Simulation summary

| Crystal | Symmetry | Theory | Result |
|---|---|---|---|
| monoclinic Ca₆Pd₃Ag | P2₁/m | r²SCAN | 4d orbital population per Pd atom (occupied states) 9.7; palladium 4d band centre (filled states only, Fermi level at zero) -2.88 eV; 4d orbital population per Ag atom (occupied states) 9.9; silver 4d band centre (filled states only, Fermi level at zero) -5.21 eV |
| triclinic RbHgFe₂I₈ | P1 | r2SCAN+U+rVV10 | 5p orbital population per I atom (occupied states) 5.5; occupied I 5p band center relative to the valence band maximum -1.58 eV |
| Nd3Si2O8Cl | Pnma | r²SCAN | 3p orbital population per Cl atom (occupied states) 5.4; occupied Cl 3p band center relative to the valence band maximum -2.41 eV |
| hexagonal Nb₄InC₂As | P6̄m2 | r²SCAN | 4d orbital population per Nb atom (occupied states) 4.1; niobium 4d band centre (filled states only, Fermi level at zero) -3.39 eV; 5s orbital population per In atom (occupied states) 1.1; indium 5s band centre (filled states only, Fermi level at zero) -5.91 eV; 5p orbital population per In atom (occupied states) 2.1; indium 5p band centre (filled states only, Fermi level at zero) -3.11 eV |
| CaAgP | P21/m | r²SCAN | 4d orbital population per Ag atom (occupied states) 9.9; occupied Ag 4d band center relative to the valence band maximum -5.27 eV; 3p orbital population per P atom (occupied states) 4.7; occupied P 3p band center relative to the valence band maximum -2.93 eV |
| monoclinic Hf₃ZnAl₃ | C2/m | r²SCAN | 5d orbital population per Hf atom (occupied states) 3.2; hafnium 5d band centre (filled states only, Fermi level at zero) -1.83 eV; 3d orbital population per Zn atom (occupied states) 9.9; zinc 3d band centre (filled states only, Fermi level at zero) -7.78 eV; 3p orbital population per Al atom (occupied states) 2.4; aluminum 3p band centre (filled states only, Fermi level at zero) -3.07 eV |
| rhombohedral Ba₂La₂NiTe₂O₁₂ | R3̄ | r2SCAN+U | 2p orbital population per O atom (occupied states) 5.0; occupied O 2p band center relative to the valence band maximum -1.86 eV |
| Fe4Ni15Ge | P4/mmm | r²SCAN | 4p orbital population per Ge atom (occupied states) 3.2; germanium 4p band centre (filled states only, Fermi level at zero) -5.03 eV |
| triclinic Rb₄PoO₅ | P1̄ | r²SCAN | 4p orbital population per Rb atom (occupied states) 6.0; occupied Rb 4p band center relative to the valence band maximum -9.85 eV; 6p orbital population per Po atom (occupied states) 1.4; occupied Po 6p band center relative to the valence band maximum -3.89 eV; 2p orbital population per O atom (occupied states) 5.1; occupied O 2p band center relative to the valence band maximum -1.24 eV |
| trigonal LiLaBe₂H₈ | P3̄ | r²SCAN | 5d orbital population per La atom (occupied states) 1.7; occupied La 5d band center relative to the valence band maximum -2.03 eV; 4f orbital population per La atom (occupied states) 0.2; occupied La 4f band center relative to the valence band maximum -0.63 eV; 1s orbital population per H atom (occupied states) 1.1; occupied H 1s band center relative to the valence band maximum -1.80 eV |
| tetragonal HfMn₄Al₈ | I4/mmm | r²SCAN | 5d orbital population per Hf atom (occupied states) 3.1; hafnium 5d band centre (filled states only, Fermi level at zero) -2.28 eV; 3d orbital population per Mn atom (occupied states) 5.9; manganese 3d band centre (filled states only, Fermi level at zero) -2.18 eV; 3p orbital population per Al atom (occupied states) 2.3; aluminum 3p band centre (filled states only, Fermi level at zero) -3.75 eV |
| tetragonal LaHO | P4/nmm | r²SCAN | 1s orbital population per H atom (occupied states) 1.2; occupied H 1s band center relative to the valence band maximum -1.38 eV |
| trigonal ScZr₃C₂Te₂ | P3m1 | r²SCAN | 5p orbital population per Te atom (occupied states) 4.4; tellurium 5p band centre (filled states only, Fermi level at zero) -3.81 eV |
| trigonal LaY(PO₄)₂ | P3̄m1 | r²SCAN | 3p orbital population per P atom (occupied states) 1.0; occupied P 3p band center relative to the valence band maximum -4.84 eV; 2p orbital population per O atom (occupied states) 5.0; occupied O 2p band center relative to the valence band maximum -2.50 eV |
| monoclinic ScIn₂Br₅ | C2/c | r2SCAN+rVV10 | 3d orbital population per Sc atom (occupied states) 1.5; 5s orbital population per In atom (occupied states) 1.8; occupied In 5s band center relative to the valence band maximum -2.50 eV; 5p orbital population per In atom (occupied states) 0.9; 4p orbital population per Br atom (occupied states) 5.4; occupied Br 4p band center relative to the valence band maximum -2.62 eV |
| ZrFeCoSn | F-43m | r²SCAN | 4d orbital population per Zr atom (occupied states) 3.3; zirconium 4d band centre (filled states only, Fermi level at zero) -2.55 eV; 3d orbital population per Fe atom (occupied states) 7.0; iron 3d band centre (filled states only, Fermi level at zero) -1.75 eV; 3d orbital population per Co atom (occupied states) 7.9; cobalt 3d band centre (filled states only, Fermi level at zero) -2.25 eV |
| Ba3Zr2O6 | I4/mmm | r²SCAN | 5p orbital population per Ba atom (occupied states) 5.9; barium 5p band centre (filled states only, Fermi level at zero) -14.48 eV; 4d orbital population per Zr atom (occupied states) 2.0; zirconium 4d band centre (filled states only, Fermi level at zero) -5.57 eV; 2p orbital population per O atom (occupied states) 5.1; oxygen 2p band centre (filled states only, Fermi level at zero) -5.50 eV |
| PuZnPN | R-3m | r²SCAN | 3p orbital population per P atom (occupied states) 4.3; phosphorus 3p band centre (filled states only, Fermi level at zero) -2.94 eV; 2p orbital population per N atom (occupied states) 3.7; nitrogen 2p band centre (filled states only, Fermi level at zero) -3.01 eV |
| tetragonal Pd₃Au₄Bi | I4/mmm | r²SCAN | 6p orbital population per Bi atom (occupied states) 3.1; bismuth 6p band centre (filled states only, Fermi level at zero) -4.13 eV |
| hexagonal BaNiCuSi | P6₃mc | r²SCAN | 5p orbital population per Ba atom (occupied states) 6.0; barium 5p band centre (filled states only, Fermi level at zero) -14.02 eV; 3d orbital population per Ni atom (occupied states) 9.0; nickel 3d band centre (filled states only, Fermi level at zero) -1.79 eV; 3d orbital population per Cu atom (occupied states) 9.7; copper 3d band centre (filled states only, Fermi level at zero) -3.50 eV |
| tetragonal Sc₂RhIn₈ | P4/mmm | r²SCAN | 5p orbital population per In atom (occupied states) 2.1; indium 5p band centre (filled states only, Fermi level at zero) -3.56 eV |
| low-temperature La₂WO₆ | - | r²SCAN | 5d orbital population per La atom (occupied states) 1.1; occupied La 5d band center relative to the valence band maximum -2.44 eV; 4f orbital population per La atom (occupied states) 0.2; occupied La 4f band center relative to the valence band maximum -1.38 eV; 5d orbital population per W atom (occupied states) 3.0; occupied W 5d band center relative to the valence band maximum -4.06 eV |
| C14H15NO3 | P21 | r2SCAN+rVV10 | 2p orbital population per N atom (occupied states) 3.6; occupied N 2p band center relative to the valence band maximum -4.51 eV |
| orthorhombic SrLaAuSi₃ | Fmmm | r²SCAN | 5d orbital population per La atom (occupied states) 2.2; lanthanum 5d band centre (filled states only, Fermi level at zero) -2.30 eV; 4f orbital population per La atom (occupied states) 0.1; lanthanum 4f band centre (filled states only, Fermi level at zero) -2.30 eV; 5d orbital population per Au atom (occupied states) 9.5; gold 5d band centre (filled states only, Fermi level at zero) -5.64 eV |